Computed values

Cu8Mo3O16(SO4) (Pm) by hybrid DFT (HSE06) → net magnetic moment μ 0.0 μB per atom